Simulation summary

HfCp2Cl2 adsorbed on bare Ru(0001), adsorbed without dissociation, 0.99/nm²
functional: vdW-DF2
remark: at best metastable, as a reacted form is lower in r2SCAN+rVV10
minimum Cl-Ru distance between adsorbate Cl and surface Ru: 2.57 Å